Compound & Case & Method & Remark & Result \\
\hline
bare W(110) slab & inhibitor layer of diethyl sulfide (bound by Et2S → C2H5S* + C2H5*), 1.48 nm² surface unit cell & optB88-vdW//r2SCAN+rVV10 & r2SCAN+rVV10 missed its lab check on layers' densities and losses & reaction energy per added molecule (from 0 to 0.7 per nm²) -3.03 eV; reaction energy per added molecule (from 0.7 to 1.3 per nm²) -3.04 eV; reaction energy per added molecule (from 1.3 to 2 per nm²) -2.91 eV; reaction energy per added molecule (from 2 to 2.7 per nm²) -2.54 eV; reaction energy per added molecule (from 2.7 to 3.4 per nm²) -0.67 eV \\
adsorbed cyclo[CCHCHCHCH] on the Al-terminated θ-CuAl2(001) surface & - & RPBE//rev-vdW-DF2 & the same calculation in rev-vdW-DF2 missed its lab check & formation energy (against CH4(g) and H2(g)) 6.37 eV \\
gaseous GeH3(NMe2) & name: (dimethylamino)germane & ωB97X-D3(BJ) & - & shortest Ge-H distance (center to ligand) 1.536 Å; longest Ge-H distance (center to ligand) 1.549 Å; Ge-N distance 1.838 Å; smallest H-Ge-H angle 109 degrees; largest H-Ge-H angle 112 degrees; smallest H-Ge-N angle 107 degrees \\
gas-phase reaction Ir(EtCp)(cod) + NH3 → Ir(NH2)(cod) + EtCpH & cod: 1,5-cyclooctadiene & transition-state theory on ωB97M(2)//ωB97M-V & not checked against measurements; the saddle lies below the separated products; a species has a lower, rearranged form; the barrier from the reactants' complex may be much higher & log10 of the rate per molecule in s⁻¹ under 100 Pa of the co-reactant (200 °C) -18.7; log10 of the rate per molecule in s⁻¹ under 100 Pa of the co-reactant (300 °C) -13.7; log10 of the rate per molecule in s⁻¹ under 100 Pa of the co-reactant (400 °C) -10.2 \\